## Ca2MgN2 (space group Cmc2_1, No. 36)
r2SCAN results
bulk modulus: 88 GPa